When AcZnAl$_{3}$ (I4mm, tetragonal) is calculated with r2SCAN, the volume is 22 Å³ per atom.

We ran r2SCAN on Sc$_{4}$V$_{2}$Zn$_{3}$C$_{3}$ (C2/c, monoclinic) and found that its volume is 15 Å³ per atom.